crystal  system  functional  remark  core-level Al 2p3/2 binding energy (from the vacuum level, calibrated to one measured line) [eV]
hydroxylated α-Al2O3(1-102), with 4.1 terminal OH and 4.1 bridging OH per nm²  surface Al atom (bonded to 6 O; 3.1 Å below the surface's top heavy atom; one of 10 alike)  HSE06 ΔSCF on r2SCAN+rVV10 geometries  its calibration, in a metal, may not carry over  78.93